{"formula": "InGa2AlSb4", "sg": "Pmm2, orthorhombic", "case": "neutral vacant antimony site (next to 2 Al and 2 Ga), 32-atom cell", "xc": "DFT-PBEsol", "mean radial shift ⟨Δr⟩ of the defect's first neighbours (negative if inward) [angstrom]": -0.434, "maximum atomic displacement in the host lattice [angstrom]": 0.521}
{"formula": "TaW", "sg": "Cmmm, orthorhombic", "case": "neutral antisite tantalum on the tungsten sublattice, 32-atom cell", "xc": "DFT-PBE", "mean radial shift ⟨Δr⟩ of the defect's first neighbours (negative if inward) [angstrom]": 0.027, "maximum atomic displacement in the host lattice [angstrom]": 0.034}
{"formula": "Cd3Zn2S4Se", "sg": "Cm, monoclinic", "case": "neutral vacant zinc site (next to 3 S and 1 Se), 30-atom cell", "xc": "DFT-PBE", "mean radial shift ⟨Δr⟩ of the defect's first neighbours (negative if inward) [angstrom]": 0.019, "maximum atomic displacement in the host lattice [angstrom]": 0.331}
{"formula": "ScInN2", "sg": "R-3m, rhombohedral", "case": "neutral vacant nitrogen site (next to 6 In), 32-atom cell", "xc": "DFT-PBE", "mean radial shift ⟨Δr⟩ of the defect's first neighbours (negative if inward) [angstrom]": 0.012, "maximum atomic displacement in the host lattice [angstrom]": 0.019}
{"formula": "rutile GeO2", "case": "neutral vacant oxygen site, 24-atom cell", "xc": "DFT-PBEsol", "mean radial shift ⟨Δr⟩ of the defect's first neighbours (negative if inward) [angstrom]": -0.052, "maximum atomic displacement in the host lattice [angstrom]": 0.109}
{"formula": "In3AlN4", "sg": "P3m1, trigonal", "case": "neutral vacant nitrogen site (site 1 of 4), 32-atom cell", "xc": "DFT (r2SCAN)", "remark": "doubtful: the result may have an error that comes from the set-up or the analysis", "mean radial shift ⟨Δr⟩ of the defect's first neighbours (negative if inward) [angstrom]": 0.181}
{"formula": "InAlAsP", "sg": "Pmm2, orthorhombic", "case": "neutral antisite aluminum on the arsenic sublattice, 32-atom cell", "xc": "DFT-PBEsol", "mean radial shift ⟨Δr⟩ of the defect's first neighbours (negative if inward) [angstrom]": 0.033, "maximum atomic displacement in the host lattice [angstrom]": 0.315}
{"formula": "GeSc2SeTe3", "sg": "Imm2, orthorhombic", "case": "neutral vacant scandium site (next to 2 Se and 4 Te), 35-atom cell", "xc": "DFT-PBEsol", "mean radial shift ⟨Δr⟩ of the defect's first neighbours (negative if inward) [angstrom]": 0.068, "maximum atomic displacement in the host lattice [angstrom]": 0.549}